First-principles data

a rearranged form of fluorinated α-Al2O3(1-102), with terminal F and bridging F, after replacing 3.3 O per nm² by 2 F each (1.22 nm² cell) was studied in HSE06//r2SCAN+rVV10 (remark: a rebuilt layer, which a real surface needn't reach), where its ΔE<sub>vac</sub> vs. the unmodified surface (referenced to the potential deep in the slab) equals 0.49 eV. initially bare 4H-SiC(11-20), after adsorbing 11.2 H per nm² (1.07 nm² cell) was studied in RPBE//r2SCAN+rVV10 (remark: r2SCAN+rVV10 missed its lab check on level shifts), where its ΔE<sub>vac</sub> vs. the unmodified surface (referenced to the potential deep in the slab) equals -0.74 eV. Ge(111), with one H on each top Ge atom, after adsorbing 3.2 H per nm² (1.25 nm² cell) was studied in r2SCAN+rVV10 (remark: a rebuilt layer, which a real surface needn't reach; this method missed its lab check on level shifts), where its ΔE<sub>vac</sub> vs. the unmodified surface (referenced to the potential deep in the slab) equals -0.02 eV. Within r2SCAN+rVV10, HCl-modified GaN(0001) (5.7 HCl adsorbed per nm², top Ga initially 75% NH<sub>2</sub>-capped and 25% NH<sub>3</sub>-capped) (A = 1.05 nm² per surface cell) (remark: a rebuilt layer, which a real surface needn't reach; the polar slab has an unscreened field) is found to have a ΔE<sub>vac</sub> vs. the unmodified surface (referenced to the potential deep in the slab) of 1.26 eV.